## low-density non-crystalline InGaZnO4 (mass density 5.53 g/cm³), In atom (neighbours O at 2.05, 2.07, 2.11 and 2.12 Å; nearest metal Zn at 3.09 Å; 2.28 Å from the defect) at an O vacancy (charge +1; the missing O was bonded to 1 In, 1 Ga and 2 Zn; nearest metals Ga at 1.8 Å, Zn at 2.0 Å, In at 2.3 Å, Zn at 2.6 Å and Ga at 3.5 Å)
r²SCAN results
remark: not checked against measurements; a learned potential made the glass; this method's Ga and In couplings were 30 to 70% too small in two measured radicals; the isotropic part lacks core polarization; this form is never the stable one in HSE06
Fermi contact term for ¹¹⁵In: 460 MHz
smallest-magnitude eigenvalue of the In-115 hyperfine matrix: 446 MHz
intermediate-magnitude principal value of the ¹¹⁵In hyperfine tensor: 449 MHz
largest-magnitude principal value of the ¹¹⁵In hyperfine tensor: 484 MHz